{"compound": "Mn at the Σ5 (001) twist grain boundary in bcc Mo", "system": "substituting for Mo, 1.01 solute atoms per nm²", "method": "DFT-r2SCAN", "remark": "the functionals differ on the solute's moment", "magnetic moment of the Mn solute [μB]": 2.83}